First-principles data

Compound	System	Functional	Remark	Energy of the transition state less that on the clean surface, both relative to the gas [eV]
the reaction Ti(CH3CH(CH3)O)4* + H* → Ti(CH3CH(CH3)O)3* + CH3CH(CH3)OH* on Si-terminated C54-TiSi2(111) precovered with 13.2 H per nm²	1.82 nm² cell	RPBE//rev-vdW-DF2	the layer has a lower arrangement that the search missed; the surface itself rearranges; the layer rearranges into a higher form than its reference, and a lower one may exist; the search may have missed a lower arrangement of the layer; may include a further rebuilding of the surface; the clean surface's value is doubtful; the barrier may be too low, as DFT didn't follow the whole path; the clean surface's cell may differ in width; it binds differently on the clean surface	0.25